Calculated properties

Compound & System & Theory & Remark & Result \\
\hline
Q³ α-cristobalite SiO$_2$(101) surface (4.9 SiOH nm⁻²) & band of the O-C stretch of CH3 bonded to O (the 2nd highest in wavenumber of 3 such; one mode per cell) at the reacting site before the step O-Hf(OMe)3* → O-HfH(OMe)2* + H2C=O (earlier: Hf(OMe)4 monomer binds at O-H and loses OMe as MeOH), in-plane cell area of 1.6 nm² & rev-vdW-DF2 & not checked against measurements & infrared intensity per cell for polarization perpendicular to the surface 31 km/mol \\
Si0.5Ge0.5(100), with OH on each dimer's Si and H on its Ge, on alternate sides of the row & band of the bend of OH bonded to Si (mixed with the Si-O stretch of OH bonded to Si; motion of the slab's own bonds; 2 modes per cell) at the reacting site after the step O-H* + MoO2Cl2 → O-MoO2Cl* + HCl, 1.2 nm² cell & rev-vdW-DF2 & not checked against measurements; one random arrangement of the alloy; the product may have lower forms & infrared intensity per cell for polarization perpendicular to the surface 11 km/mol \\
clean Al(111) surface & band of the C-C stretch of CH bonded to two C (mixed with the bend of CH bonded to two C; the highest in wavenumber of 4 such; one mode per cell) at the reacting site after the step RuCp2 → Ru(C5H5)* + C5H5*, in-plane cell area of 1.1 nm² & rev-vdW-DF2 & not checked against measurements; the product may have lower forms & infrared intensity per cell for polarization perpendicular to the surface 0.1 km/mol \\
clean Rh(111) surface & band of the symmetric C-H stretch of CH3 bonded to In (2 modes per cell) at the reacting site after the step InMe3 → InMe2* + Me*, in-plane cell area of 1.0 nm² & rev-vdW-DF2 & not checked against measurements; the product may have lower forms & infrared intensity per cell for polarization perpendicular to the surface 11 km/mol \\
β-Si$_3$N$_4$(0001) covered with OH (6.0 nm⁻²) and NH (6.0 nm⁻²) & band of the symmetric Hf-N stretch of N bonded to two C and Hf (mixed with the rock of CH3 bonded to N; symmetric N-C stretch of CH3 bonded to N; one mode per cell) at the reacting site after the step O-H* + Hf(NMe2)4 → O-Hf(NMe2)3* + HNMe2, in-plane cell area of 1.5 nm² & r2SCAN+rVV10 & not checked against measurements; the product may have lower forms; less sure, as it couples to atoms that were held & infrared intensity per cell for polarization perpendicular to the surface 2.7 km/mol \\
clean Ir(111) surface & band of the rock of CH3 bonded to N (mixed with the antisymmetric N-C stretch of CH3 bonded to N; the 3rd highest in wavenumber of 4 such; 5 modes per cell) at the reacting site after the step Hf(NMe2)4 → Hf(NMe2)3* + NMe2*, in-plane cell area of 1.0 nm² & PBEsol & not checked against measurements; the product may have lower forms & infrared intensity per cell for polarization perpendicular to the surface 0.4 km/mol \\
Si(001)-2×1 with adsorbed H on all spectator sites & band of the rock of SiH3 bonded to Si (2 modes per cell) at the reacting site after the step Si2H6(g) → SiH3* + SiH3* (at the two atoms of one dimer (bare Si and bare C)), in-plane cell area of 2.4 nm² & PBEsol & not checked against measurements; the product may have lower forms; rough, from few k-points & integrated IR absorption intensity per cell, summed over both in-plane polarisations 0.5 km/mol \\
bare Mo(110) & band of the C-H stretch of CH bonded to two C and Mo (2 modes per cell) at the reacting site after the step C5H5* → C5H4* + H* (earlier: Cp is adsorbed alone), 1.1 nm² cell & PBEsol & not checked against measurements; the product may have lower forms & infrared intensity per cell for polarization perpendicular to the surface 0.1 km/mol \\